Computed values

* S substituting for Ni at the Σ5 (310)[001] symmetric tilt grain boundary in CsCl-type NiAl, 3.86 solute atoms per nm²: r2SCAN meta-GGA minimum S–Ni separation 2.27 Å, minimum S–Al separation 2.35 Å, normal expansion relative to the clean grain boundary 0.22 Å